Relaxed structures from a DFT study of Te on As's site at the Ga core of the Lomer edge dislocation in GaAs (F-43m)

They can include metastable forms and reference structures, such as a clean host or a free molecule. Learned potentials proposed many of the starting structures, and made any amorphous part.

The defect in the dipole's cell (As279Ga280Te, charge +1), relaxed in r2SCAN:
560
Lattice="19.9079 -20.1493 -2.0116 19.9108 20.1493 1.9971 0 0 16.0337" pbc="T T T"
Ga 19.95 -18.004 -0.007
As 22.043 -16.564 -0.008
As 18.073 -16.513 -0.007
Ga 20.445 -12.252 -0.007
Ga 24.434 -12.282 -0.01
Ga 16.556 -12.152 -0.003
Ga 12.633 -11.984 -0.004
As 26.512 -10.883 -0.01
As 18.536 -10.756 -0.005
As 22.456 -10.812 -0.009
As 10.615 -10.678 -0.002
As 14.646 -10.692 0.004
Ga 8.608 -6.677 0.009
Ga 12.622 -6.676 0.007
Ga 16.511 -6.567 -0.003
Ga 20.375 -6.477 -0.007
Ga 24.382 -6.469 -0.01
Ga 28.469 -6.378 -0.011
Ga 32.581 -6.378 -0.012
As 10.615 -5.396 0.048
As 6.715 -5.223 0.006
As 14.516 -5.223 0.005
As 18.362 -5.037 -0.006
As 22.322 -5.027 -0.008
As 26.358 -4.975 -0.01
As 34.692 -4.975 -0.012
As 30.525 -4.854 -0.011
Ga 9.395 -1.203 0.018
Ga 11.837 -1.203 0.018
Ga 5.546 -0.817 0.001
Ga 15.684 -0.817 -0.003
Ga 1.537 -0.741 0
Ga 19.695 -0.741 -0.006
Ga 23.729 -0.699 -0.008
Ga 37.321 -0.699 -0.013
Ga 27.82 -0.622 -0.01
Ga 33.231 -0.622 -0.012
As 19.553 -19.404 1.997
Ga 18.295 -15.1 1.998
Ga 22.259 -15.141 1.996
As 20.329 -13.674 1.997
As 24.345 -13.733 1.995
As 16.48 -13.525 2.001
Ga 18.537 -9.363 1.999
Ga 22.459 -9.367 1.996
Ga 26.502 -9.393 1.994
Ga 30.525 -9.4 1.993
Ga 10.615 -9.334 2.001
Ga 14.637 -9.339 2.002
As 8.6 -8.027 2.005
As 12.63 -8.026 2.003
As 16.583 -7.935 2.001
As 20.475 -7.9 1.997
As 24.466 -7.929 1.995
As 28.512 -7.874 1.994
Ga 10.615 -4.022 2.026
Ga 6.84 -3.853 2.008
Ga 14.391 -3.853 2.006
Ga 18.166 -3.624 1.998
Ga 22.134 -3.596 1.996
Ga 26.223 -3.52 1.994
Ga 34.828 -3.521 1.992
Ga 30.526 -3.362 1.993
As 8.792 -2.508 2.003
As 12.44 -2.509 2.003
As 5.115 -2.21 2.004
As 16.116 -2.209 2
As 20.052 -2.147 1.997
As 24.061 -2.117 1.996
As 36.989 -2.117 1.991
As 28.225 -2.024 1.994
As 32.826 -2.024 1.992
Ga 8.182 1.925 2.007
Ga 13.05 1.926 2.004
Ga 4.053 2.102 2.005
Ga 17.179 2.103 1.998
Ga 21.19 2.145 1.996
Ga 25.128 2.203 1.996
Ga 35.924 2.204 1.991
Ga 28.792 2.68 1.994
Ga 32.259 2.679 1.993
As 10.616 3.114 2.002
As 6.238 3.475 2.004
As 14.994 3.475 2.001
As 19.097 3.586 1.997
As 23.067 3.635 1.997
As 26.769 3.931 1.995
As 34.282 3.93 1.993
As 30.526 4.276 1.993
Ga 8.601 7.722 2.001
Ga 12.632 7.722 2
Ga 16.707 7.867 1.998
Ga 20.697 7.897 1.997
Ga 24.585 7.997 1.998
Ga 28.508 8.164 1.995
As 10.617 9.245 2
As 14.629 9.266 1.999
As 18.685 9.336 1.998
As 22.605 9.394 1.996
As 26.495 9.456 2.004
Ga 24.63 13.582 1.998
Ga 16.761 13.68 1.999
Ga 20.766 13.672 1.998
As 18.819 15.122 1.998
As 22.779 15.112 1.998
Ga 19.951 -18.005 4.001
As 22.043 -16.564 4
As 18.074 -16.515 4.001
Ga 20.444 -12.251 4.001
Ga 24.434 -12.282 4
Ga 16.552 -12.147 4.003
Ga 12.632 -11.981 4.004
As 26.512 -10.882 3.999
As 18.535 -10.756 4.002
As 22.455 -10.812 4
As 10.615 -10.676 4.004
As 14.642 -10.685 4.003
Ga 8.624 -6.677 4.005
Ga 12.606 -6.677 4.003
Ga 16.504 -6.562 4.003
Ga 20.373 -6.476 4.001
Ga 24.381 -6.469 3.999
Ga 28.469 -6.378 3.998
Ga 32.581 -6.378 3.997
As 10.615 -5.376 4.004
As 6.724 -5.223 4.005
As 14.506 -5.223 4.003
As 18.359 -5.036 4.001
As 22.321 -5.027 4
As 26.358 -4.975 3.998
As 34.692 -4.975 3.996
As 30.525 -4.854 3.997
Ga 9.398 -1.224 4.005
Ga 11.833 -1.225 4.005
Ga 5.55 -0.814 4.007
Ga 15.681 -0.814 4.002
Ga 1.538 -0.742 4.008
Ga 19.694 -0.741 4.001
Ga 23.729 -0.699 4
Ga 37.322 -0.699 3.995
Ga 27.82 -0.622 3.998
Ga 33.231 -0.622 3.996
As 7.747 0.537 4.006
As 13.484 0.537 4.003
As 3.674 0.699 4.008
As 17.557 0.699 4.001
As 21.587 0.745 4
As 25.624 0.816 4
As 35.428 0.817 3.995
As 29.283 1.343 3.998
As 31.768 1.343 3.997
Ga 10.616 4.641 4.004
Ga 6.402 4.919 4.006
Ga 14.831 4.919 4.003
Ga 18.882 5.009 4.002
Ga 22.846 5.048 4.001
Ga 26.678 5.303 3.999
Ga 34.374 5.303 3.996
Ga 30.526 5.574 3.998
As 8.582 6.218 4.005
As 12.651 6.218 4.004
As 16.795 6.415 4.003
As 20.812 6.475 4.001
As 24.661 6.624 4.001
As 28.516 6.834 3.999
As 32.536 6.834 3.998
Ga 14.64 10.756 4.004
Ga 18.683 10.781 4.003
Ga 22.604 10.787 4.001
Ga 26.504 10.809 4.002
As 16.675 12.22 4.003
As 20.667 12.249 4.002
As 24.558 12.215 4.001
As 12.629 12.275 4.004
Ga 22.976 16.525 4.002
Ga 19.008 16.553 4.002
As 21.09 18.002 4.001
As 19.552 -19.404 6.006
Ga 18.296 -15.1 6.005
Ga 22.26 -15.141 6.005
As 20.33 -13.674 6.005
As 24.347 -13.736 6.004
As 16.48 -13.525 6.005
Ga 18.537 -9.363 6.006
Ga 22.459 -9.367 6.004
Ga 26.502 -9.393 6.003
Ga 30.525 -9.4 6.002
Ga 10.615 -9.334 6.008
Ga 14.637 -9.339 6.004
As 8.6 -8.027 6.006
As 12.63 -8.026 6.004
As 16.583 -7.935 6.005
As 20.474 -7.9 6.005
As 24.466 -7.928 6.003
As 28.512 -7.874 6.002
Ga 10.615 -4.021 5.981
Ga 6.84 -3.853 6.002
Ga 14.391 -3.853 6.001
Ga 18.166 -3.623 6.004
Ga 22.134 -3.596 6.004
Ga 26.223 -3.52 6.002
Ga 34.828 -3.52 6
Ga 30.526 -3.362 6.001
As 8.791 -2.507 6.006
As 12.44 -2.509 6.006
As 5.115 -2.21 6.009
As 16.116 -2.209 6.005
As 20.052 -2.147 6.005
As 24.061 -2.117 6.004
As 36.989 -2.117 5.999
As 28.225 -2.024 6.002
As 32.826 -2.024 6.001
Ga 8.182 1.925 6.005
Ga 13.05 1.926 6.002
Ga 4.053 2.102 6.011
Ga 17.179 2.102 6.005
Ga 21.19 2.144 6.004
Ga 25.128 2.203 6.004
Ga 35.923 2.204 5.999
Ga 28.792 2.68 6.002
Ga 32.259 2.679 6.001
As 10.616 3.114 6.007
As 6.238 3.475 6.008
As 14.994 3.475 6.005
As 19.097 3.585 6.006
As 23.067 3.634 6.005
As 26.769 3.931 6.003
As 34.281 3.931 6
As 30.526 4.276 6.001
Ga 8.601 7.722 6.009
Ga 12.632 7.722 6.008
Ga 16.708 7.867 6.007
Ga 20.698 7.898 6.005
Ga 24.589 8.002 6.004
Ga 28.509 8.168 6.002
As 10.617 9.245 6.009
As 14.629 9.267 6.008
As 18.686 9.336 6.007
As 22.606 9.394 6.004
As 26.498 9.463 6.003
Ga 24.638 13.587 6.003
Ga 16.762 13.68 6.007
Ga 20.768 13.673 6.006
As 18.82 15.122 6.006
As 22.782 15.112 6.005
Ga 19.951 -18.004 8.01
As 22.044 -16.564 8.009
As 18.074 -16.514 8.009
Ga 20.445 -12.251 8.009
Ga 24.435 -12.283 8.008
Ga 16.556 -12.152 8.008
Ga 12.633 -11.984 8.011
As 26.512 -10.883 8.007
As 18.536 -10.756 8.01
As 22.456 -10.813 8.007
As 10.615 -10.678 8.011
As 14.646 -10.692 8.002
Ga 8.608 -6.677 8.001
Ga 12.623 -6.677 8
Ga 16.511 -6.567 8.009
Ga 20.375 -6.477 8.008
Ga 24.381 -6.469 8.007
Ga 28.469 -6.378 8.006
Ga 32.581 -6.378 8.005
As 10.615 -5.396 7.958
As 6.715 -5.222 8.004
As 14.516 -5.223 8.002
As 18.362 -5.037 8.009
As 22.322 -5.027 8.008
As 26.358 -4.975 8.007
As 34.692 -4.975 8.005
As 30.525 -4.854 8.006
Ga 9.395 -1.204 7.992
Ga 11.837 -1.204 7.992
Ga 5.546 -0.817 8.012
Ga 15.684 -0.817 8.008
Ga 1.537 -0.742 8.015
Ga 19.695 -0.741 8.009
Ga 23.729 -0.699 8.008
Ga 37.321 -0.699 8.003
Ga 27.82 -0.622 8.007
Ga 33.231 -0.622 8.005
As 7.739 0.548 8.008
As 13.492 0.548 8.005
As 3.673 0.699 8.016
As 17.558 0.699 8.009
As 21.587 0.745 8.009
As 25.624 0.816 8.008
As 35.428 0.818 8.003
As 29.283 1.343 8.006
As 31.768 1.343 8.005
Ga 10.616 4.64 8.011
Ga 6.404 4.915 8.014
Ga 14.829 4.914 8.011
Ga 18.881 5.008 8.01
Ga 22.846 5.048 8.008
Ga 26.677 5.302 8.007
Ga 34.374 5.302 8.004
Ga 30.526 5.574 8.005
As 8.582 6.217 8.013
As 12.65 6.216 8.012
As 16.793 6.413 8.011
As 20.811 6.475 8.01
As 24.661 6.624 8.006
As 28.516 6.834 8.006
As 32.536 6.834 8.004
Ga 14.64 10.756 8.012
Ga 18.683 10.781 8.011
Ga 22.604 10.787 8.008
Ga 26.504 10.81 8.004
As 16.675 12.22 8.011
As 20.667 12.249 8.009
As 24.558 12.215 8.006
As 12.629 12.275 8.012
Ga 22.976 16.525 8.008
Ga 19.008 16.553 8.01
As 21.09 18.002 8.009
Ga 10.614 -3.915 9.816
As 19.553 -19.404 10.014
Ga 18.295 -15.099 10.014
Ga 22.26 -15.141 10.013
As 20.33 -13.674 10.013
As 24.347 -13.736 10.012
As 16.479 -13.523 10.015
Ga 10.615 -9.35 10.023
Ga 14.652 -9.356 10.006
Ga 18.54 -9.364 10.014
Ga 22.461 -9.368 10.012
Ga 26.503 -9.393 10.011
Ga 30.525 -9.401 10.01
As 8.593 -8.046 9.992
As 12.637 -8.047 9.99
As 16.586 -7.934 10.014
As 20.477 -7.901 10.013
As 24.467 -7.929 10.011
As 28.512 -7.875 10.01
Ga 6.832 -3.86 9.998
Ga 14.399 -3.861 9.998
Ga 18.17 -3.625 10.012
Ga 22.136 -3.596 10.012
Ga 26.224 -3.52 10.011
Ga 34.828 -3.521 10.009
Ga 30.526 -3.362 10.01
As 8.761 -2.475 10.005
As 12.469 -2.478 10.005
As 5.111 -2.21 10.019
As 16.118 -2.21 10.014
As 20.054 -2.146 10.013
As 24.061 -2.117 10.012
As 36.988 -2.117 10.007
As 28.225 -2.023 10.011
As 32.826 -2.024 10.009
Ga 8.186 1.92 10.017
Ga 13.046 1.92 10.014
Ga 4.054 2.101 10.02
Ga 17.178 2.101 10.014
Ga 21.19 2.145 10.013
Ga 25.128 2.203 10.012
Ga 35.924 2.204 10.007
Ga 28.792 2.68 10.01
Ga 32.259 2.679 10.009
As 10.616 3.112 10.016
As 6.24 3.471 10.019
As 14.991 3.47 10.016
As 19.096 3.585 10.014
As 23.067 3.635 10.013
As 26.769 3.931 10.01
As 34.282 3.931 10.008
As 30.526 4.276 10.01
Ga 8.601 7.721 10.018
Ga 12.632 7.721 10.016
Ga 16.707 7.866 10.015
Ga 20.697 7.897 10.013
Ga 24.585 7.997 10.009
Ga 28.508 8.165 10.01
As 10.617 9.245 10.017
As 14.628 9.266 10.016
As 18.685 9.336 10.015
As 22.605 9.394 10.012
As 26.495 9.457 10.003
Ga 24.63 13.582 10.009
Ga 16.761 13.68 10.016
Ga 20.766 13.672 10.014
As 18.819 15.123 10.014
As 22.779 15.112 10.012
Ga 19.951 -18.004 12.018
As 22.044 -16.564 12.017
As 18.074 -16.514 12.018
Ga 20.445 -12.252 12.017
Ga 24.435 -12.283 12.016
Ga 16.554 -12.149 12.019
Ga 12.638 -11.989 12.02
As 26.513 -10.883 12.015
As 18.536 -10.756 12.019
As 22.456 -10.813 12.016
As 10.615 -10.689 12.021
As 14.644 -10.686 12.02
Ga 8.453 -6.786 12.023
Ga 12.778 -6.786 12.021
Ga 16.533 -6.567 12.02
Ga 20.384 -6.479 12.017
Ga 24.385 -6.469 12.015
Ga 28.47 -6.378 12.014
Ga 32.58 -6.378 12.014
Te 10.615 -5.354 12.021
As 6.683 -5.201 12.022
As 14.547 -5.202 12.021
As 18.377 -5.034 12.018
As 22.327 -5.027 12.017
As 26.36 -4.974 12.015
As 34.69 -4.975 12.013
As 30.525 -4.854 12.014
Ga 9.401 -1.228 12.022
Ga 11.831 -1.228 12.022
Ga 5.549 -0.818 12.024
Ga 15.681 -0.818 12.019
Ga 1.537 -0.742 12.025
Ga 19.694 -0.742 12.018
Ga 23.729 -0.699 12.016
Ga 37.322 -0.699 12.012
Ga 27.82 -0.622 12.015
Ga 33.231 -0.622 12.013
As 7.749 0.534 12.022
As 13.482 0.535 12.019
As 3.675 0.697 12.025
As 17.556 0.697 12.018
As 21.586 0.745 12.017
As 25.624 0.817 12.017
As 35.428 0.818 12.011
As 29.282 1.343 12.015
As 31.768 1.343 12.014
Ga 10.616 4.64 12.021
Ga 6.404 4.914 12.023
Ga 14.829 4.914 12.02
Ga 18.881 5.008 12.018
Ga 22.846 5.049 12.017
Ga 26.676 5.301 12.015
Ga 34.375 5.301 12.013
Ga 30.526 5.573 12.014
As 8.582 6.216 12.022
As 12.65 6.216 12.021
As 16.793 6.413 12.019
As 20.811 6.475 12.018
As 24.661 6.626 12.016
As 28.515 6.832 12.014
As 32.537 6.833 12.012
Ga 14.639 10.756 12.02
Ga 18.681 10.78 12.019
Ga 22.601 10.786 12.016
Ga 26.49 10.793 12.006
As 16.674 12.22 12.02
As 20.664 12.248 12.017
As 24.556 12.215 12.015
As 12.629 12.275 12.021
Ga 22.971 16.524 12.016
Ga 19.006 16.553 12.019
As 21.088 18.003 12.017
As 19.552 -19.404 14.022
Ga 18.295 -15.099 14.022
Ga 22.26 -15.141 14.021
As 20.33 -13.674 14.022
As 24.347 -13.736 14.02
As 16.479 -13.523 14.024
Ga 10.616 -9.351 14.02
Ga 14.652 -9.357 14.034
Ga 18.54 -9.364 14.024
Ga 22.461 -9.368 14.021
Ga 26.503 -9.393 14.019
Ga 30.525 -9.401 14.018
As 16.586 -7.935 14.025
As 20.477 -7.901 14.022
As 24.467 -7.929 14.02
As 28.512 -7.875 14.019
Ga 6.832 -3.86 14.045
Ga 14.4 -3.86 14.044
Ga 18.171 -3.625 14.024
Ga 22.136 -3.597 14.021
Ga 26.224 -3.52 14.019
Ga 34.828 -3.521 14.017
Ga 30.526 -3.362 14.018
As 8.76 -2.475 14.039
As 12.47 -2.476 14.039
As 5.111 -2.21 14.028
As 16.119 -2.21 14.024
As 20.054 -2.146 14.023
As 24.061 -2.117 14.021
As 36.989 -2.117 14.016
As 28.225 -2.023 14.019
As 32.826 -2.024 14.018
Ga 8.186 1.919 14.028
Ga 13.046 1.92 14.024
Ga 4.054 2.101 14.029
Ga 17.178 2.101 14.022
Ga 21.19 2.145 14.022
Ga 25.128 2.203 14.021
Ga 35.924 2.204 14.016
Ga 28.792 2.68 14.019
Ga 32.259 2.679 14.018
As 10.616 3.112 14.026
As 6.241 3.471 14.026
As 14.991 3.47 14.023
As 19.096 3.585 14.022
As 23.067 3.635 14.022
As 26.769 3.931 14.019
As 34.282 3.931 14.017
As 30.526 4.276 14.018
Ga 8.601 7.721 14.026
Ga 12.632 7.721 14.025
Ga 16.707 7.866 14.023
Ga 20.697 7.897 14.022
Ga 24.587 8 14.02
Ga 28.503 8.16 14.019
As 10.617 9.245 14.026
As 14.628 9.266 14.024
As 18.685 9.336 14.023
As 22.605 9.394 14.021
As 26.497 9.463 14.02
Ga 24.608 13.582 14.02
Ga 16.758 13.679 14.024
Ga 20.757 13.67 14.022
As 18.814 15.123 14.023
As 22.764 15.115 14.021
As 8.593 -8.047 14.053
As 12.637 -8.047 14.051
Ga 10.615 -3.913 14.224
As 7.738 0.548 16.037
As 13.492 0.548 16.034
As 3.673 0.699 16.034
As 17.558 0.699 16.027
As 21.587 0.746 16.026
As 25.624 0.817 16.026
As 35.428 0.818 16.02
As 29.283 1.343 16.023
As 31.768 1.343 16.022
Ga 10.616 4.64 16.031
Ga 6.404 4.914 16.031
Ga 14.829 4.914 16.028
Ga 18.881 5.008 16.027
Ga 22.846 5.049 16.026
Ga 26.676 5.301 16.024
Ga 34.375 5.301 16.022
Ga 30.526 5.573 16.023
As 8.582 6.217 16.03
As 12.65 6.216 16.029
As 16.793 6.413 16.028
As 20.811 6.475 16.026
As 24.661 6.626 16.025
As 28.515 6.832 16.025
As 32.537 6.832 16.023
Ga 14.639 10.756 16.029
Ga 18.681 10.78 16.028
Ga 22.601 10.785 16.026
Ga 26.489 10.792 16.034
As 16.674 12.22 16.028
As 20.664 12.248 16.027
As 24.556 12.215 16.026
As 12.629 12.275 16.029
Ga 22.971 16.524 16.028
Ga 19.006 16.553 16.027
As 21.088 18.003 16.027
